First-principles data

Q: What does transition-state theory on rev-vdW-DF2//r2SCAN+rVV10 give for tricarbonyl(trimethylenemethane)ruthenium adsorbed on a full inhibitor layer of HCOOH (bound by HCOOH + OH* → CHO2* + H2O; 4.1 per nm²) on OH-terminated amorphous SiO2 (4.1 OH nm⁻²) (cell footprint 1.45 nm², gas pressure set to 10 Pa) (remark: not checked against measurements; one patch of a glass that a learned potential made; the slab has a lower form; with estimated vibrations)?
A: The log10 of the equilibrium site occupancy (fraction of sites) by the intact molecule at 250 °C, neglecting reactions is -10.0.

Task: estimate the transition-state theory on optB88-vdW//r2SCAN+rVV10 result for bis(acetylacetonato)dioxomolybdenum adsorbed on a full inhibitor layer of aniline (bound by aniline → C6H6N* + ½ H2; 2.0 per nm²) on W(110) (clean surface) (cell footprint 1.48 nm², gas pressure set to 10 Pa) (remark: not checked against measurements; with estimated vibrations).
Answer: log10 of the equilibrium site occupancy (fraction of sites) by the intact molecule at 250 °C, neglecting reactions 0.0

Task: estimate the transition-state theory on optB88-vdW//r2SCAN+rVV10 result for tricarbonyl(1,3-cyclohexadiene)ruthenium adsorbed on a full inhibitor layer of trimethoxy(propyl)silane (bound by Si(nPr)(OMe)3 → SiC6H15O3* + ½ H2; 1.9 per nm²), less one molecule per cell, on Ru(0001) (clean surface) (cell footprint 1.57 nm², gas pressure set to 10 Pa) (remark: not checked against measurements; with estimated vibrations).
Answer: log10 of the equilibrium site occupancy (fraction of sites) by the intact molecule at 250 °C, neglecting reactions -3.5

Q: What does transition-state theory on optB88-vdW//r2SCAN+rVV10 give for MoCl5 adsorbed on a full inhibitor layer of (dimethylamino)trimethylsilane (bound by SiMe3(NMe2) + H* → SiC3H9* + C2H7N; 2.0 per nm²), less one molecule per cell, on β-Si3N4(0001) with surface group densities of 6.0 nm⁻² (OH) and 6.0 nm⁻² (NH) (cell footprint 1.50 nm², gas pressure set to 10 Pa) (remark: not checked against measurements; the slab has a lower form; with estimated vibrations)?
A: The log10 of the equilibrium site occupancy (fraction of sites) by the intact molecule at 400 °C, neglecting reactions is -2.6.

Q: What does transition-state theory on optB88-vdW//r2SCAN+rVV10 give for MoCl5 adsorbed on a full inhibitor layer of 3-hexyne (bound by hexyne + H* → C6H11*; 2.5 per nm²), less one molecule per cell, on OH-terminated amorphous HfO2 (6.7 OH nm⁻²) (cell footprint 1.19 nm², gas pressure set to 10 Pa) (remark: not checked against measurements; one patch of a glass that a learned potential made; with estimated vibrations)?
A: The log10 of the equilibrium site occupancy (fraction of sites) by the intact molecule at 400 °C, neglecting reactions is -3.9.